Computed values

HSE06 hybrid DFT run on TaRhPdAg (Pmmm, No. 47) finished: lowest optical phonon at the zone centre (negative if imaginary) = 78.93 cm⁻¹
r2SCAN meta-GGA run on ZrIrCuAl (F-43m, No. 216) finished: lowest optical phonon at the zone centre (negative if imaginary) = 90.92 cm⁻¹
PET-OMat-S (machine-learned potential) run on ZrTa2Mo6 (P-31m, No. 162) finished: lowest optical phonon at the zone centre (negative if imaginary) = 110.2 cm⁻¹
r2SCAN meta-GGA run on BaCd2O3 (P-3m1, No. 164) finished: lowest optical phonon at the zone centre (negative if imaginary) = 66.69 cm⁻¹, lattice thermal conductivity along the c axis at 300 K = 3.256 W/(m K)
HSE06 hybrid DFT run on NaIn2BiI6 (R3, No. 146) finished: lowest optical phonon at the zone centre (negative if imaginary) = 28.15 cm⁻¹
r2SCAN meta-GGA run on In2Al3P5 (R3m, No. 160) finished: lowest optical phonon at the zone centre (negative if imaginary) = 45.89 cm⁻¹, lattice thermal conductivity across the c axis at 300 K = 42.02 W/(m K)
PBEsol+U run on Cu3N (copper nitride) (Pm-3m, No. 221), (001) biaxial strain, ε∥ = +2.25%, ε⊥ = 0 finished: lowest optical phonon at the zone centre (negative if imaginary) = 91.28 cm⁻¹
r2SCAN meta-GGA run on Y2SnMoO8 (I-4, No. 82) finished: lowest optical phonon at the zone centre (negative if imaginary) = 113.0 cm⁻¹
PET-OMAD-S (machine-learned potential) run on Rb2SiH6 (Fm-3m, No. 225), keeping the Cs2SiH6 lattice finished: lowest optical phonon at the zone centre (negative if imaginary) = 66.35 cm⁻¹
MACE-MPA-0 (machine-learned potential) run on YNi4Si (Cmmm, No. 65) finished: lowest optical phonon at the zone centre (negative if imaginary) = 96.25 cm⁻¹
PET-MAD-S 1.6 (machine-learned potential) run on Cu2SnSTeSe (P21, No. 4) finished: lowest optical phonon at the zone centre (negative if imaginary) = 39.32 cm⁻¹
r2SCAN meta-GGA run on spinel silicon nitride finished: lowest optical phonon at the zone centre (negative if imaginary) = 318.7 cm⁻¹, mean lattice thermal conductivity at 300 K = 117.6 W/(m K), mean lattice thermal conductivity at 300 K with a single isotope of each element = 121.2 W/(m K); vs measured: Si3N4 (phase not stated): thermal conductivity 29 W/(m K) (ceramic, 298 K, hot pressed)
PET-MAD-S 1.6 (machine-learned potential) run on MgCdHgSe3 (Imm2) finished: lowest optical phonon at the zone centre (negative if imaginary) = 28.59 cm⁻¹, mean lattice thermal conductivity at 300 K = 1.278 W/(m K), mean lattice thermal conductivity at 300 K with a single isotope of each element = 1.300 W/(m K)
DFT (PBEsol) run on Mg2SiO4 (Cmc21), at 15 GPa finished: lowest optical phonon at the zone centre (negative if imaginary) = 110.5 cm⁻¹, mean electronic relative permittivity = 3.258, long-wavelength refractive index (mean over directions) = 1.805; vs measured: Mg2SiO4 (forsterite, Pnma) at ambient pressure: refractive index 1.63 (at 589 nm, anisotropic crystal)
MACE-MPA-0 (machine-learned potential) run on RbLuIn2I6 (R3, No. 146) finished: lowest optical phonon at the zone centre (negative if imaginary) = 22.63 cm⁻¹
Stillinger-Weber (force field) run on Cd3Zn2STe4 (R3m, No. 160) finished: lowest optical phonon at the zone centre (negative if imaginary) = 32.84 cm⁻¹
MEAM (force field) run on L10 CoPt finished: lowest optical phonon at the zone centre (negative if imaginary) = 176.8 cm⁻¹
DFT-LDA run on Ba2ZrPbO6 (I4/m, No. 87) finished: lowest optical phonon at the zone centre (negative if imaginary) = 27.02 cm⁻¹, mean electronic relative permittivity = 5.199, long-wavelength refractive index (mean over directions) = 2.280, birefringence (extraordinary less ordinary index) = 0.021
DFT (PBEsol) run on Cd2HgSeTe2 (C2) finished: lowest optical phonon at the zone centre (negative if imaginary) = 26.78 cm⁻¹, mean lattice thermal conductivity at 300 K = 0.532 W/(m K), mean lattice thermal conductivity at 300 K with a single isotope of each element = 0.533 W/(m K)
DFT (PBEsol) run on ScCu4Au (F-43m, No. 216) finished: lowest optical phonon at the zone centre (negative if imaginary) = 98.37 cm⁻¹
r2SCAN meta-GGA run on CdZn3Sn2O8 (R-3m, No. 166) finished: lowest optical phonon at the zone centre (negative if imaginary) = 86.70 cm⁻¹
r2SCAN meta-GGA run on K6B2AsP3 (P1, No. 1) finished: lowest optical phonon at the zone centre (negative if imaginary) = 64.12 cm⁻¹, mean electronic relative permittivity = 4.085, long-wavelength refractive index (mean over directions) = 2.021
GFN1-xTB (tight binding) run on B4P2AsSb (Pmm2, No. 25) finished: lowest optical phonon at the zone centre (negative if imaginary) = 115.2 cm⁻¹
HSE06 hybrid DFT run on Zr4NiCu (I422, No. 97) finished: lowest optical phonon at the zone centre (negative if imaginary) = 113.9 cm⁻¹